Computed values

Task: estimate the binary-encounter-Bethe (BEB) theory on Hartree-Fock orbitals with an ωB97M-V threshold result for gaseous RhH(CO)2 (name: dicarbonylhydridorhodium) (remark: not checked against measurements; Hartree-Fock's electronic state may differ from DFT's).
Answer: total electron-impact ionization cross section Q_ion(70 eV) 11.1 Å², total electron-impact ionization cross section Q_ion(100 eV) 11.2 Å², total electron-impact ionization cross section Q_ion(200 eV) 9.50 Å², total electron-impact ionization cross section Q_ion(500 eV) 5.90 Å² and total electron-impact ionization cross section Q_ion(1000 eV) 3.66 Å²

Q: What does r2SCAN give for a Zn atom (bonded to 5 O at 1.98 to 2.26 Å) in InGaZnO4 (amorphous, low density, 4.75 g/cm³) (pristine, quenched model 8) (remark: such values missed their lab check; a learned potential made the glass)?
A: The ⁶⁷Zn quadrupole coupling constant (C_Q) is 21.2 MHz and the EFG asymmetry parameter η is 0.75.